First-principles data

When Ta₂NbWS₈ (space group #187) is calculated with rVV10, the density of states within about 0.4 eV of the Fermi level is 0.516 states/eV per atom. Experiment gives undoped WO3 (P21/c) a band gap of 2.6 eV. When the Lu_W defect (site 2 of 2) in monoclinic tungsten trioxide (space group #14) (substitution level 1/8) is calculated with RS-DDH (remark: doubtful), the calculated widest gap near the Fermi level is 2.000 eV. When the (010) surface of Cs2BaI4 (space group C2/m) (10.1 Å film) is calculated with PBEsol, the ionization energy is 5.54 eV. When a nanosheet of Hf₂Zr₃S₇Se₃ (space group #8) (number of layers: 1) is calculated with HSE06+D3, the mean distance to the nearest neighbour is 2.568 Å, the height between the outermost atoms is 3.297 Å, the lattice constant a is 3.685 Å and the lattice constant b is 31.87 Å. When the (100) surface of FePt2Ni (space group I-4m2) (5.6 Å film) is calculated with PBEsol, the net moment is 1.12 μB/atom. When Ag₂SiTe₃(010) (space group #9) (19.9 Å thick film) is calculated with MS0, the calculated band gap is 0.70 eV. We ran r2SCAN on the V_N× defect (site 1 of 2) in Sc₁₀Ge₄N₃ (space group #139) (supercell size: 34 atoms, reference: pure elements) and found that its defect formation energy is 4.88 eV. We ran MGGAC on Co substituting for Pd in a sheet of PdF4 (1 in 4) and found that its work function is 9.99 eV. We ran HSE06 on a neutral Ag vacancy (site 1 of 2) in CsRbAg2HfSe4 (space group P2) (36-atom cell) and found that its calculated widest gap near the Fermi level is 2.671 eV and its calculated gap between filled and empty levels is 0.000 eV. When Ti₂Pt(100) (space group #139) (6.3 Å thick film) is calculated with r2SCAN, the calculated band gap is 0.00 eV. We ran r2SCAN on the V_Zn× defect (13-fold site) in Pt₅Zn₆ (space group #71) (33-atom simulation cell) and found that its mean outward shift of the defect site's first shell of neighbours is -0.032 Å and its largest shift of a host atom is 0.088 Å. When Hf2TiN2 (space group C2/m) is calculated with SCAN (remark: doubtful: it includes the strain energy of another functional's geometry), the energy of formation is -1.67 eV/atom. When SrGaAlS₄(100) (space group #125) (11.0 Å thick film) is calculated with PBEsol, the calculated smallest direct gap is 2.813 eV. When K₂LiHgF₆ (space group #225) is calculated with LDA, the density of states within about 0.4 eV of the Fermi level is 0.447 states/eV per atom, the shear modulus (Hill average) is 24.15 GPa, the Young's modulus (Hill average) is 64.40 GPa, the elastic constant C11 is 107.7 GPa, the elastic constant C12 is 42.72 GPa and the elastic constant C44 is 19.78 GPa. When RuZn₂Si (space group #194) is calculated with PBEsol (remark: without LO-TO splitting), the top optical phonon is 433 cm-1. When the V_O× defect (5-fold site) in KLiMgO₂ (space group #12) (30-atom simulation cell) is calculated with r2SCAN, the mean outward shift of the defect site's first shell of neighbours is 0.055 Å and the largest shift of a host atom is 0.119 Å.